Computed values

crystal & symmetry & method & magnetization M [μB/atom] \\
\hline
YTlF$_{6}$ & #38 & HSE06 & 0.00 \\
NaAs & #19 & HSEsol & 0.00 \\